Simulation summary

HSE06+D3(BJ) gives Pd substituting for Nb (site 2 of 2) in NbSe2 in P63/mmc (1 in 16) (remark: doubtful: the cells may differ in a second way, such as a distortion that only some of them made, so their differences needn't come from the stated change) a substitution energy of 2.1 eV. DFT-r2SCAN gives Cd_Ag (4-fold site) in orthorhombic Sr2Ag3ZnAl4 in C222, No. 21 (substitution level 1/9) a substitution energy of 0.1 eV. DFT-HSE06 gives Bi_Sb in tetragonal TiV5Sb2 in P-4m2, No. 115 (substitution level 1/8) (remark: doubtful: it includes the strain energy of another functional's geometry) a substitution energy of 1.4 eV. r2SCAN+D3(BJ)-ATM predicts that Ag substituting for Nb (12-fold site) in Nb3B4 in C2/m (1 in 15) has a substitution energy of 5.1 eV. DFT-HSE06 gives Sn_V in hexagonal V2W3N5 in P-6m2, No. 187 (substitution level 1/8) (remark: doubtful: it includes the strain energy of another functional's geometry) a substitution energy of 6.0 eV. DFT-r2SCAN gives V substituting for Nb (16-fold site) in Be3Nb in R-3m (1 in 12) a substitution energy of 0.1 eV. rVV10 predicts that Ge_S (site 4 of 6) in NbS3-I in P-1, No. 2 (substitution level 1/24) has a substitution energy of 2.4 eV. optB86b-vdW predicts that Ga substituting for Ge (site 6 of 6) in Ge11C in C2 (1 in 22) (remark: doubtful: it includes the strain energy of another functional's geometry) has a substitution energy of -0.1 eV. DFT-PBEsol predicts that Hf_Zr (8-fold site) in trigonal Zr5Ge3O in P-31m, No. 162 (substitution level 1/30) has a substitution energy of 0.2 eV. DFT-HSE06 predicts that Pb_In (site 5 of 6) in triclinic In6PAs2Sb3 in P1, No. 1 (substitution level 1/12) (remark: doubtful) has a substitution energy of 1.1 eV. BEEF-vdW predicts that Cu_Co in tetragonal Co2ZnGe in P4/mmm, No. 123 (substitution level 1/16) (remark: doubtful: it includes the strain energy of another functional's geometry) has a substitution energy of 0.3 eV. r2SCAN+rVV10 gives Ni_Bi (next to 3 S) in sulphotsumoite (Bi3Te2S) (substitution level 1/18) (remark: doubtful) a substitution energy of 1.3 eV. DFT-PBEsol gives Cu_Mn in triclinic MnBiVO5 in P1, No. 1 (substitution level 1/4) a substitution energy of 1.7 eV. DFT-HSE06 gives Zn_Ni in tetragonal HfNiSi2 in P4/nmm, No. 129 (substitution level 1/8) a substitution energy of 1.0 eV. DFT-HSE06 predicts that Al_V in zircon-type YVO4 (substitution level 1/6) (remark: doubtful: it includes the strain energy of another functional's geometry) has a substitution energy of 5.7 eV. r2SCAN+rVV10 gives Br substituting for O (2-fold site) in wolframite-type InVO4 in P2/c (1 in 16) (remark: doubtful: it includes the strain energy of another functional's geometry) a substitution energy of 3.0 eV.